First-principles data

We ran r²SCAN on Zn on Si's site at the 30° Shockley partial in silicon (Fd-3m) (Burgers vector 1/6⟨112⟩, line along ⟨110⟩, glide plane (111), core structure: glide set, with its core atoms paired along the line, one defect per 15.4 Å of line) (remark: not checked against measurements) and found that its core-site defect level (0/-1) above bulk E_v is 0.46 eV, its bulk defect level (+1/0) above E_v is 0.01 eV, its bulk defect level (0/-1) above E_v is 0.16 eV and its bulk defect level (-1/-2) above E_v is 0.45 eV.

When the Ga vacancy at the Ga core of the 30° Shockley partial in gallium antimonide (F-43m) (Burgers vector 1/6⟨112⟩, line along ⟨110⟩, glide plane (111), core structure: glide set, with its core atoms paired along the line, one defect per 17.3 Å of line) is calculated with r²SCAN (remark: not checked against measurements; includes the potential of a charged line, which depends on the cell), the core-site defect level (0/-1) above bulk E_v is 0.16 eV.